DFT results

| Formula | Case | Functional | Remark | Result |
|---|---|---|---|---|
| a-Ga2O3 | O atom (bonded to 3 Ga at 1.85 to 2.02 Å), defect-free, quenched sample 8 | r2SCAN with semicore states | such values missed their lab check; a learned potential made the glass | ¹⁷O NMR quadrupolar coupling parameter C_Q 6.50 MHz |
| amorphous mixed oxide of indium, gallium and zinc in the atomic proportions 1:4:1 | O atom (neighbours Ga at 1.85 Å (which has 4 O), Ga at 1.90 Å (5 O), In at 2.12 Å (6 O); 3.77 Å from the defect) at an O vacancy (charge +2; the missing O was bonded to 2 Ga and 1 Zn; nearest metals Zn at 2.0 Å, Ga at 2.4 Å, Ga at 3.0 Å, Zn at 3.5 Å and In at 3.6 Å) | LAK on r2SCAN geometries | such values missed their lab check; a learned potential made the glass | ¹⁷O NMR quadrupolar coupling parameter C_Q 4.72 MHz; quadrupole asymmetry parameter η 0.38 |
| amorphous In-Ga oxide (In:Ga = 1:5) | O atom (bonded to 3 Ga; 3.91 Å from the defect) at an O vacancy holding one H (charge +1; as H on metal; the missing O was bonded to 3 Ga; nearest metals Ga at 1.9 Å, Ga at 2.2 Å, Ga at 2.5 Å, Ga at 3.4 Å and Ga at 3.4 Å) | r²SCAN | such values missed their lab check; a learned potential made the glass; includes a lasting rearrangement of the glass | ¹⁷O NMR quadrupolar coupling parameter C_Q 6.10 MHz; quadrupole asymmetry parameter η 0.06 |
| amorphous mixed oxide of indium, gallium and zinc in the atomic proportions 1:1:4 | O atom (bonded to 1 In and 3 Zn at 1.91 to 2.10 Å), defect-free, quenched sample 6 | LAK on r2SCAN geometries | such values missed their lab check; a learned potential made the glass | ¹⁷O NMR quadrupolar coupling parameter C_Q 3.36 MHz |